Computed values

When a substitutional titanium impurity at the hafnium site adjacent to interstitial nitrogen in m-HfO₂ (total magnetization (μB): 0 for q = +3, 1 for q = +2, metastable minimum for q = +3) is calculated with r²SCAN (remark: such energies were too low in their lab check), the vertical emission energy for radiative capture of an electron by the defect in charge state +3 is 2.78 eV.
When an antiparallel heterostructure with CdI₂-type ZnBr₂ as the upper layer and ZrSe₂ as the lower layer, AbC AcB stacked (site order bottom to top, uppercase = anion, coherently strained layers) is calculated with HSE06 on r²SCAN+rVV10 geometries (remark: not checked against measurements), the calculated E_gap is 1.10 eV.
We ran TASK on Pd2In (Pnma) (remark: not checked against measurements) and found that its ballistic conductance per unit area across the (001) plane is 0.672 ×10¹⁵ S/m², its ballistic conductance per unit area across the (100) plane is 0.447 ×10¹⁵ S/m², its ballistic conductance per unit area across the (010) plane is 0.609 ×10¹⁵ S/m², its ballistic conductance per unit area across the (110) plane is 0.558 ×10¹⁵ S/m², its ballistic conductance per unit area across the (101) plane is 0.504 ×10¹⁵ S/m² and its ballistic conductance per unit area across the (011) plane is 0.663 ×10¹⁵ S/m².
When polar α-In₂Se₃-type monolayer Ga₂Te₃ covered with a monolayer of PtS₂ (2×2 on (√3×√3)R30°, polar layer strained, dipole toward PtS₂ minus dipole away from PtS₂) is calculated with optB86b-vdW (remark: not checked against measurements; rough, as the gap is nearly or fully closed; sensitive to the choice of valence shells), the energy change per unit area is 0.93 meV/Å^2.
We ran rev-vdW-DF2 on the dissociation of adsorbed SiH₂Cl₂ into adsorbed SiH₂Cl and Cl on the Si-terminated C54-TiSi₂(111) surface precovered with 4.4 CH₃CH(CH₃)O/nm² (slab cell with a surface area of 1.36 nm²) (remark: the layer has a lower arrangement that the search missed; the surface itself rearranges; counts from the reactant's rearranged layer; the top may be too high, as its layer is in a higher form than the reactant's; the search may have missed a lower arrangement of the layer; getting through the layer probably has a higher barrier) and found that its Si–Cl distance in the transition state, breaking bond is 2.57 Å, its modulus of the imaginary harmonic frequency of the transition structure on a rigid slab is 47 cm-1, its net Bader charge of the adsorbate at the transition state is -1.08 e and its ΔZPE‡ (forward) is -0.06 eV.
When Sb on La's site in hexagonal La2O3 (P-3m1) (net spin 0 μB at charge +2 and 1 μB at charge +1, in a metastable form at charge +2) is calculated with DD-r²SCAN (remark: one charge is never the lowest (negative U)), the (2+/+) double donor level above the valence band is 2.25 eV and the (2+/+) double donor level below the conduction band is 3.78 eV.
When a Ga atom (bonded to 4 O at 1.85 to 1.88 Å) in amorphous In-Ga-Zn oxide (In:Ga:Zn = 1:4:1) (defect-free, quenched sample 3) is calculated with HSE06 on r²SCAN geometries (remark: such values missed their lab check; a learned potential made the glass), the C_Q(⁷¹Ga) is 14.3 MHz.
We ran PBEsol on rescaled r²SCAN geometries on a free-standing 0.45 nm thick (001) film of Cu3Al (Pmmn) (with the a axis shorter than b, 4 atomic layers, both faces Al/Cu-terminated and cut 0.77 Å above the next Cu layer, 300 K, current along [010]) (remark: not checked against measurements) and found that its G_ball/W (ΔE_F = -0.2 eV) is 7.71 G₀/nm, its G_ball/W (ΔE_F = -0.1 eV) is 8.03 G₀/nm, its G_ball/W (ΔE_F = +0.1 eV) is 8.49 G₀/nm and its G_ball/W (ΔE_F = +0.2 eV) is 8.08 G₀/nm.
When an O atom (bonded to 3 In and 1 Ga; 3.83 Å from the defect) at interstitial H (charge +1; as a hydroxyl; nearest metals Ga at 2.4 Å, Ga at 2.4 Å, Ga at 2.4 Å, In at 2.8 Å and In at 2.9 Å) in amorphous In-Ga oxide (In:Ga = 2:1) is calculated with LAK on r²SCAN geometries (remark: such values missed their lab check; a learned potential made the glass), the ¹⁷O quadrupolar coupling constant C_Q is 2.82 MHz.
We ran r²SCAN with half a core hole on an O atom (of a hydroxyl; neighbours Ga at 2.09 Å (which has 5 O), In at 2.23 Å (5 O), In at 2.35 Å (6 O); H at 1.007 Å; 1.01 Å from the defect) at interstitial H (charge +1; as a hydroxyl; nearest metals Ga at 2.3 Å, In at 2.4 Å, In at 2.6 Å, Ga at 2.7 Å and In at 2.9 Å) in a-InGaO (In:Ga = 1:2) (1 eV broadening, energies calibrated against the measured ZnO peak) (remark: not checked against measurements; a learned potential made the glass) and found that its O K-edge absorption intensity at the top of peak 1 of 4 (as a cross section) is 0.73 Mb, its X-ray absorption cross-section σ at the 2nd of 4 O K-edge peaks is 0.80 Mb, its O K-edge XANES peak cross-section (peak 3 of 4) is 1.14 Mb and its σ_abs at the 4th of 4 O K-edge maxima is 1.20 Mb.
When Co substituting for Cu at the coincidence interface of Al-terminated θ-CuAl2(001) with N-terminated WC-type TaN(0001) (one solute atom per 1.08 nm², matched at 3:15 surface cells, rotated by 15°, TaN strained by 0.1% and -3.7%) is calculated with RPBE (remark: not checked against measurements; an idealized interface, with no sites tried inside the TaN), the min E_seg vs. substitutional solute in bulk CuAl₂ (E_seg < 0: segregation favored) is 0.19 eV.
When a surface Al atom (bonded to 3 N, and to O of the adsorbate; level with the adsorbate-free surface's top heavy atom; Al-N 1.78 to 1.90 Å, Al-adsorbate O 1.87 Å; one of 2 alike) beside reacted dicobalt hexacarbonyl tert-butylacetylene (rearranged) on bare (101̄0) face of AlN (surface coverage 0.59 nm⁻²) is calculated with r²SCAN ΔSCF on r²SCAN+rVV10 geometries (remark: its lab check passed, but had no case like this; other products may be lower), the Al 2p3/2 chemical shift referenced to the substrate's own Al 2p3/2 line is 0.28 eV, the Al 2p3/2 CLS in the initial-state approximation, relative to the substrate peak is 0.15 eV and the Al 2p3/2 final-state shift vs. the substrate line is 0.13 eV.
When a parallel bilayer of GaSe in AbbA BccB stacking (at +2% biaxial strain, sites lettered from the bottom, anions in capitals) is calculated with HSE06 on r²SCAN+rVV10 geometries (remark: not checked against measurements), the calculated E_gap is 1.97 eV.
We ran RPBE//r²SCAN+rVV10 on the reaction N(g) → N(surface) on Ag(111) slab, initially bare, with N surface coverage of 4.6 atoms per square nanometre (0.86 nm² slab cell) (remark: r2SCAN+rVV10 missed its lab check; a rebuilt layer, which a real surface needn't reach) and found that its average ΔE of reaction over the coverage range from zero to the present coverage is -1.91 eV.
We ran LAK on r²SCAN geometries on an H atom (of a hydroxyl; nearest O at 1.038 and 1.42 Å; its O has Zn at 1.92 Å (which has 4 O), Zn at 2.01 Å (4 O), Zn at 2.09 Å (5 O)) at interstitial H (charge -1; as a hydroxyl; nearest metals Zn at 2.2 Å, Zn at 2.4 Å, Zn at 2.4 Å, Zn at 2.5 Å and Zn at 2.6 Å) in amorphous Ga-Zn oxide (Ga:Zn = 1:2) (remark: such values missed their lab check, which had only other elements; a learned potential made the glass; metals trap two of the electrons, and in HSE06 such forms are almost never as stable as charge +1; includes a lasting rearrangement of the glass) and found that its ²H NMR quadrupolar coupling parameter C_Q is 0.112 MHz and its electric field gradient asymmetry parameter is 0.20.
When a substitutional beryllium atom in cubic diamond (C) (charge 0, spin 1, about Cs symmetry, nucleus: C with 4 C at 1.50 to 1.55 Å, 1.5 Å from the atom with the most spin, mean of 2 alike, the higher in isotropic coupling's size of 2 such) is calculated with HSE06, the ¹³C hyperfine tensor eigenvalue with the smallest absolute value is -2.46 MHz, the principal ¹³C hyperfine coupling constant of intermediate magnitude is -6.45 MHz, the largest-magnitude principal component of the carbon-13 HFC tensor is -7.03 MHz and the core spin-polarisation contribution to the ¹³C Fermi contact term is -0.49 MHz.
When the reaction Si2H6* → 2 SiH3* on Rh(111) precovered with 1.3 hfac per nm² (1.57 nm² cell, hfac: hexafluoroacetylacetonate) is calculated with RPBE//rev-vdW-DF2 (remark: the path may rise further; only an estimate, as no saddle converged; further bonds break past the saddle), the reverse activation energy relative to the separately adsorbed products is 3.90 eV and the E_TS relative to the gas-phase reactant is 0.55 eV.
When Co(Me-amd)2 adsorbed on Co/Si-terminated CoSi(100) precovered with 14.1 Si per nm² (1.56 nm² cell, Me-amd: N,N'-dimethylacetamidinate) is calculated with rev-vdW-DF2 (remark: the surface itself rearranges), the total net Bader charge summed over the adsorbate atoms is -1.59 e, the work function change upon adsorption, ΔΦ is -1.45 eV and the highest unscaled harmonic adsorbate frequency ω_max is 3069 cm-1.
We ran r²SCAN+rVV10 on a shorted capacitor of wurtzite Al0.67Sc0.33N (0001) between Mo(110) electrodes (8 cation planes thick, ordered alloy with zigzag chains of the rarer cation, bcc Mo strained to fit the film, single domain, with 1/3 F added for each outermost cation at its top interface) (remark: not checked against measurements; an interface reacted; such voltages were far off in lab checks, mostly with the wrong sign) and found that its built-in voltage V_bi (top minus bottom electron barrier, D = 0) is 0.03 V.
When a Ga atom (with a share of the trapped electrons; neighbours O at 1.85, 1.87 and 1.94 Å; nearest metal Ga at 2.45 Å; 1.4 Å from the defect) at an O vacancy (charge 0; the missing O was bonded to 3 Ga; nearest metals Ga at 1.4 Å, Ga at 1.9 Å, Ga at 2.3 Å, In at 3.4 Å and Ga at 3.7 Å) in a-InGaO (In:Ga = 1:1) is calculated with HSE06 ΔSCF on r²SCAN geometries (remark: not checked against measurements; a learned potential made the glass), the Ga 2p chemical shift in binding energy, referenced to the average of all Ga sites in the defect-free film is -0.84 eV.
When Al(CH₂CHCH₂)(N(CH₃)₂)2 on the Al-terminated Ni₂Al₃(101̄1) surface is calculated with detailed balance with unit sticking on RPBE//rev-vdW-DF2 (remark: the same calculation in rev-vdW-DF2 missed its lab check on binding energies), the log10(k_d/s⁻¹) for desorption at 200 °C is 7.0, the log10(k_d/s⁻¹) for desorption at 300 °C is 9.6 and the log10(k_d/s⁻¹) for desorption at 400 °C is 11.4.
We ran HSE06 on a substitutional antimony impurity at the germanium site adjacent to a germanium-site vacancy in tetragonal GeO₂ (charge -2, spin 1/2, about C1 symmetry, nucleus: Ge with 6 O at 1.85 to 1.91 Å, 1.91 Å from the atom with the most spin) and found that its ⁷³Ge quadrupolar coupling constant is 14.2 MHz, its asymmetry parameter η is 0.36, its Voronoi spin population of the atom is -0.008 electrons, its s-orbital spin population in the atom's PAW sphere is -0.004 electrons, its spin-up minus spin-down p occupation in the atom's PAW sphere is -0.008 electrons and its N_d↑ − N_d↓ in the atom's PAW sphere is -0.001 electrons.
When an indium-site vacancy adjacent to interstitial hydrogen in InGaZnO₄ (P2/m) (ordered cation arrangement, at the In site with 6 O nearest neighbours, mean distance 2.19 Å, net magnetization 1 μB in charge state +1 and 0 μB in charge state 0) is calculated with r²SCAN (remark: one charge is never the lowest (negative U); the spin is unsure), the mass-weighted displacement ΔQ between charge states +1 and 0 is 3.51 amu^½ Å and the maximum ionic displacement between the +1 and 0 charge states is 0.34 Å.
When Zn-doped rock-salt CaO (8 Zn replacing Ca in 16 formula units) (one special quasirandom structure, stress-free, space group P1) is calculated with PBEsol (remark: not checked against measurements), the lowest Γ-point optical phonon frequency (32-atom cell, no LO-TO splitting) is 63 cm-1 and the frequency of the hardest optical Γ mode in the 32-atom cell with no LO-TO correction is 568 cm-1.